First-principles data

(110) CuIn₂Sn₂ surface [C2/c, #15], 11.2 Å film
functional: vdW-DF3-opt2
remark: doubtful: it includes the strain energy of another functional's geometry
surface energy: 0.63 J/m2

Hf4Bi2AsP [P-3m1], neutral Hf vacancy (next to 3 P), 32-atom cell, from the pure elements
functional: DFT (PBEsol)
defect formation energy: 2.79 eV